DFT results

the calcium rhodium palladium germanide CaRhPdGe2 [I-4m2] was studied in r²SCAN, where its orbital-resolved DOS at E_F for Ca 3d (eV⁻¹ per Ca atom) equals 0.33, its orbital-resolved DOS at E_F for Rh 4d (eV⁻¹ per Rh atom) equals 0.77, its orbital-resolved DOS at E_F for Pd 4d (eV⁻¹ per Pd atom) equals 0.40, its orbital-resolved DOS at E_F for Ge 4s (eV⁻¹ per Ge atom) equals 0.032 and its orbital-resolved DOS at E_F for Ge 4p (eV⁻¹ per Ge atom) equals 0.43. C7H6CoN4 [C2/c] was studied in r2SCAN+rVV10, where its shortest C–H bond length equals 1.08 Å, its shortest C–N bond length equals 1.34 Å, its distance between nearest carbon atoms equals 1.39 Å and its shortest Co–N bond length equals 1.96 Å.